First-principles data

[r2SCAN on HSE06 geometries] α-quartz silicon dioxide, silicon–oxygen divacancy (V_Si–V_O), charge +1, spin 1/2, about C1 symmetry, nucleus: O with 2 Si at 1.59 to 1.64 Å, 3.52 Å from the atom with the most spin (remark: this charge is never the stable one; in a test radical the isotropic part was over 25% off the all-electron value): isotropic part of the ¹⁷O hyperfine tensor = -7.79 MHz, anisotropic ¹⁷O hyperfine coupling constant b (A∥ = a + 2b) = -8.65 MHz
[HSE06 on r2SCAN geometries] amorphous InGaZnO4 of low density (5.53 g/cm³), In atom (bonded to 6 O; to 5 O without the defect; 3.83 Å from the defect) at interstitial H (charge -1; as H on metal; nearest metals Ga at 1.7 Å, Zn at 1.8 Å, Zn at 2.1 Å, Zn at 3.3 Å and Ga at 3.7 Å) (remark: such values missed their lab check, which had only other elements; a learned potential made the glass; usually not the lowest form at this charge; includes a lasting rearrangement of the glass; the sign means little, as η is near 1): ¹¹⁵In NMR quadrupolar coupling parameter C_Q = -255 MHz
[DD-PBE0] substitutional F at the O site in a-InGaZnO with In:Ga:Zn = 3:2:1, O position with first-shell Ga at 1.86, 1.95 Å and In at 2.15 Å in the undefected host, EF at the CB minimum, (1/2)F2 and (1/2)O2 as energy references (remark: a learned potential made the glass; not checked against measurements; one site in one model): defect formation energy, q = -1 = 0.47 eV
[DFT-r2SCAN] HfZrO4 in Pc, C on O's site next to interstitial H, polar orthorhombic phase, Hf and Zr in alternate (001) planes, charge +3, at a 3-fold site of O, C1 symmetry, local vibrational mode: the 2nd highest of 5, a bend or wag of H across its bond to C (remark: the structure may be metastable in r2SCAN): harmonic vibrational frequency = 1377 cm^-1, ω_harm (defect H → D) = 1009 cm^-1, harmonic LVM frequency (defect carbon as ¹³C instead of ¹²C) = 1376 cm^-1
[harmonic transition-state theory on RPBE//rev-vdW-DF2] conversion of adsorbed Ti(NH)Cl4 to adsorbed Ti(HCl)NCl3 on the N/Ti-terminated TiN(100) surface (remark: no saddle was found on the path): log10 of the rate constant of the forward reaction in s⁻¹ at 200 °C = 0.4, log10 of the rate constant of the forward reaction in s⁻¹ at 300 °C = 2.8, log10 of the rate constant of the forward reaction in s⁻¹ at 400 °C = 4.6
[r2SCAN on r2SCAN+rVV10 geometries] paired La_Hf and V_O at the 180° DW on (100) in o-Hf0.5Zr0.5O2 (Pca2_1), with the tetragonal pattern reversed and the polar layers in register, cations ordered in planes that alternate along c, charge +1, defect at (0, 0, 0) and (0.25, -0.25, -0.25) of the non-polar parent's cell, 3-fold O site, one defect per 51 Å² of wall, wall moving with oxygen crossing the cation plane (remark: not checked against measurements): domain-wall motion barrier without the defect, for the same wall area = 0.105 eV
[ωB97M-V/SMD//B3LYP-D4] third transition state for Si–N bond cleavage by aqueous H3PO4 in the silicon nitride cluster model Si(NH2)F2-NHSiH3, 3 further explicit waters, etchant at 1 mol/L, associative path; at this point: H transfer: Wiberg bond order between the central Si and the leaving N = 0.60, central Si atomic charge (IAO) = 1.86 e, IAO atomic charge on the departing N atom = -1.10 e
[r2SCAN ΔSCF] amorphous phase of In-Ga-Zn-O with 2:1:2 cation stoichiometry, hydroxyl's O at interstitial H (charge -1; with two electrons trapped on metals) (remark: a learned potential made the glass; without the cell's charged background, about 0.2 eV higher per unit of positive charge; most sites may ionize in a larger cell; some sites aren't minima in HSE06; most sites include a lasting rearrangement of the glass; most sites are probably less stable than at charge +1): mean O 1s binding energy of 16 sites minus that of all O atoms in the defect-free film = 0.94 eV, ΔBE(O 1s) relative to the O mean in the defect-free film (min of 16 sites) = 0.00 eV, O 1s binding energy minus its mean over O atoms in the defect-free film, highest of 16 sites = 1.73 eV, average O 1s BE shift for the 3 sites with 2 In and 1 Zn nearest neighbors (vs. the O mean in the defect-free film) = 0.86 eV, average O 1s BE shift for the 3 sites with 1 In and 1 Zn nearest neighbors (vs. the O mean in the defect-free film) = 0.35 eV, average O 1s BE shift for the 3 sites with 1 In and 2 Zn nearest neighbors (vs. the O mean in the defect-free film) = 1.03 eV
[rev-vdW-DF2] SiH3* → SiH2* + H* on Ni/Si-terminated NiSi(111) (remark: this method missed its lab check): energy barrier for the surface reaction from the adsorbed initial state = 0.41 eV
[DD-r2SCAN] zinc-blende Si0.5Ge0.5, yttrium at the silicon position, atomically ordered alloy, global-minimum geometry for each charge state q (remark: not checked against measurements): Ω_rel at q = 0 = 17.8 Å3, dE_f/dε for biaxial strain in the (001) plane, tension positive, q = 0 = -125 meV/%, strain derivative of the defect formation energy for uniaxial stress along [110] (tensile strain positive), charge state 0, minimum over defect orientations = -61 meV/%, dE_f/dε for uniaxial stress ∥ [110] (ε > 0 in tension, q = 0, max. over orientations) = -60 meV/%
[B3LYP-D4/C-PCM] first transition state in the aqueous cleavage of the Si-O bond of Si(CH3)(OH)2-OSiH3 (a cluster model of a low-k organosilicate) by water (helped by H3PO4), 3 further explicit waters, etchant at 1 mol/L, associative path; at this point: Si-O forms: length of the Si–O bond to the leaving group = 1.716 Å, imag. freq. (abs. value) = 104 cm^-1, silicon–oxygen separation along the forming bond = 2.272 Å, angle between the incoming and leaving groups at the reaction center = 172 °
[harmonic transition-state theory on rev-vdW-DF2] reaction Al(N(CH3)2)(iPr-amd)* → Al(N(CH3)2)* + iPr-amd* on Al/Ni-terminated NiAl(110), iPr-amd: N,N'-diisopropylacetamidinate (remark: this method missed its lab check on barriers; the saddle has no imaginary mode on a rigid slab; DFT didn't follow the whole path): log10 of the rate constant of the forward reaction in s⁻¹ at 200 °C = -1.3, log10 of the rate constant of the forward reaction in s⁻¹ at 300 °C = 1.3, log10 of the rate constant of the forward reaction in s⁻¹ at 400 °C = 3.2, log10 of the reverse reaction rate per site in s⁻¹ at unit coverages and 300 °C = 8.4
[HSE06-D3(BJ)//r2SCAN+rVV10] otherwise H-terminated Si(001)-(2×1), reaction C2H2(g) → C2H2* (addition to dangling bonds; one C atom bonds to each site) at the two atoms of one dimer (bare Si and bare Si), surface supercell of 2.36 nm² (remark: not checked against measurements): binding energy before reaction (negative if bound) = -0.54 eV, reaction energy ΔE, separated reactants → product = -3.20 eV
[PBEsol on rescaled r2SCAN geometries] iridium in Fm-3m, freestanding [111]-oriented nanowire, 0.44 nm in diameter,, 7-atom repeat unit, axial transport at 300 K (remark: not checked against measurements; another spin state competes): G_ball (ΔEF = -0.2 eV) = 2.01 G₀, G_ball (ΔEF = -0.1 eV) = 1.41 G₀, G_ball (ΔEF = +0.1 eV) = 0.681 G₀, G_ball (ΔEF = +0.2 eV) = 0.757 G₀
[B2GP-PLYP-D3(BJ)//ωB97X-D3(BJ)] the gas-phase dissociation MoO(OH) → MoO + OH (remark: not checked against measurements): bond dissociation energy at 0 K = 5.03 eV
[r2SCAN+rVV10] Ti_3/β-Mo2N(001) (bare surface), minimum-energy configuration found, non-reacted with the surface (remark: this method missed its lab check; rests on an intact structure that is metastable against reacting with the surface; the slab's magnetism may be an artefact): energy cost of splitting off one atom as an isolated adatom = 0.91 eV
[DFT-HSE06] cubic yttrium(III) oxide, copper at the yttrium position, lowest-energy configuration for each charge state (remark: its two charges lie on unlike sites or axes; not checked against measurements): (0/-) defect level above the top of the valence band = 1.47 eV, linear pressure coefficient of ε(0/-1) − E_VBM = 61 meV/GPa, shift per unit pressure of the (0/-1) trap depth measured from the conduction band edge, EC − ET = -32 meV/GPa
[transition-state theory with Eckart tunneling on ωB97M-V//ωB97X-D3(BJ)] gas-phase reaction HfI4 + Si(OOH)(OSiH3)3 → Hf(OOSi(OSiH3)3)I3 + HI, second reactant: a molecular model of a hydroperoxide; surface modeled: silica (remark: not checked against measurements; another of the model's groups binds in the highest saddle, which may lie too low; overstated, as the saddle lies below the reactants): base-10 logarithm of the high-pressure-limit probability of reaction per collision at 100 °C = -3.6, base-10 logarithm of the high-pressure-limit probability of reaction per collision at 200 °C = -4.4, base-10 logarithm of the high-pressure-limit probability of reaction per collision at 300 °C = -4.9, base-10 logarithm of the high-pressure-limit probability of reaction per collision at 400 °C = -5.2
[DFT-HSE06] LiIrIn2 in Fm-3m, r2SCAN structure: G/A (ballistic) across (001) = 0.780 ×10¹⁵ S/m², G/A (ballistic) across (110) = 0.761 ×10¹⁵ S/m², G/A (ballistic) across (111) = 0.777 ×10¹⁵ S/m²
[optB88-vdW//rev-vdW-DF2] elementary step CH3NH* → CH2NH* + H* on Si-terminated MoSi2(10-11) (hexagonal phase) (remark: not checked against measurements): energy of reaction with all species adsorbed separately = 0.20 eV
[scalar-relativistic Hartree-Fock] neutral Ti atom interacting with a neutral Ga atom in vacuum, lowest-energy state found, separate α and β spatial orbitals (remark: unlike r2SCAN's): N↑ − N↓ at 1.2 Å separation = 5, N↑ − N↓ at 1.5 Å separation = 5, N↑ − N↓ at 1.6 Å separation = 5
[optB88-vdW//r2SCAN+rVV10] bare Mo(110), reaction MoCl5 → MoCl4* + Cl* at a full inhibitor layer of 3-hexyne (bound by hexyne → C6H9* + ½ H2; 3.3 per nm²), 1.54 nm² cell (remark: not checked against measurements; the top may be a constrained point on the way into the layer): ETS relative to the separated reactants = -0.93 eV
[DFT-r2SCAN] tantalum monocarbide in Fm-3m, V_Ta–N complex, N coordinated to 5 Ta, host C in off-lattice positions (remark: rough, from a coarse k-mesh): defect relaxation volume = -3.9 Å3
[DD-RSH-CAM] α-silicon nitride, arsenic interstitial defect (remark: a lower state may be missing; a charge may not be stable; an unsure finite-size correction; the carriers may be the host's own; this method missed its lab check): (3-/5-) defect level above the top of the valence band = 7.14 eV, (3-/5-) defect level below the bottom of the conduction band = 0.11 eV
[DFT (LDA)] tetragonal P42/nmc HfO2, film constrained in plane to the (101) net of the polar phase, biaxially strained by +3%, in its own energetically favored orientation (remark: not checked against measurements; the tetragonal cell is distorted, and is tetragonal only on average): theoretical energy band gap = 4.69 eV
[rev-vdW-DF2] fragmentation of adsorbed CHCN into CH and CN adspecies on Al-terminated RuAl(100): dTS(C–C) of the breaking bond = 2.12 Å, abs(ν_imag) at the TS, rigid slab = 268 cm^-1, net Bader charge of the adsorbate at the transition state = -2.99 e, ZPE correction to the forward barrier = -0.10 eV
[DFT-HSE06] a-HfO2 film on a-Al2O3, interface index 1 (remark: one small model of the interface; this method missed its lab check): VBO, E_VBM(a-HfO2) − E_VBM(a-Al2O3) = 0.15 eV, conduction band offset, EC(a-Al2O3) − EC(a-HfO2) = -0.27 eV
[r2SCAN-D4//ωB97X-D3(BJ)] precursor complex for gas-phase formation of W(NH2)(OH)Cl4 by addition of WOCl4 and NH3, singlet state (remark: not checked against measurements): enthalpy minus the summed enthalpies of the isolated reactants, all at 298 K = -66.8 kJ/mol
[ωB97M-V//ωB97X-D3(BJ)] gaseous Ga(vinyl)2, name: divinylgallium: RMS radius of the excess-electron orbital in the relaxed anion = 2.0 Å
[ωB97X-D3(BJ)] reactant complex (RC) for HCl + Si(NH2)4 → NH3 + SiCl(NH2)3 in the gas phase, singlet; second reactant: a molecular model of an amino group; surface modeled: silicon nitride: H-Cl internuclear distance for the bond broken in going from reactants to products = 1.37 Å, Mayer bond index of the H-Cl bond that the reaction cleaves = 0.80, Si-N internuclear distance for the bond broken in going from reactants to products = 1.76 Å, Mayer bond index of the Si-N bond that the reaction cleaves = 1.01, distance between the H and N atoms that become bonded in the reaction = 1.61 Å, Mayer bond index of the H-N bond that the reaction creates = 0.17
[HSE06 ΔSCF on r2SCAN geometries] amorphous Ga-Zn oxide (Ga:Zn = 2:1), hydroxyl's O at interstitial H (charge +1) (remark: a learned potential made the glass; some sites include a lasting rearrangement of the glass): 1σ spread of the O 1s core-level binding-energy shift over 6 sites = 0.35 eV
[HSE06-D3(BJ)//r2SCAN+rVV10] fluorinated α-Al2O3 (0001) surface with an F coverage of 15.3 nm⁻², reaction Al* + 3 F* + 2 CH4(g) → Al vacancy + AlF(CH3)2(g) + 2 HF(g) at a top Al atom (originally bonded to 3 O and 3 F), cell area 1.37 nm² (remark: r2SCAN+rVV10 missed its lab check on which materials etch): energy change of the overall reaction per etched atom = 8.14 eV